Calculated properties

formula, system, theory, remark, "E_pass (vs. H2 molecules, EF at GaN midgap, exothermic if negative) [eV]"
C on Ga's site with added H near the interface of Si3N4 on the polar faces of GaN, "3.7 Å into the GaN from interface 1, the Ga face, (0001), of GaN against Si3N4", r²SCAN, one site in one model; the passivant doesn't stay bonded at the defect; not checked against measurements, -1.04
C on N's site with added H near the interface of pseudomorphic Al0.25Ga0.75N on GaN(0001), "4.2 Å into the GaN from interface 1, the Ga face, (0001), of GaN against Al0.25Ga0.75N", HSE06, one site in one model; not checked against measurements, -0.28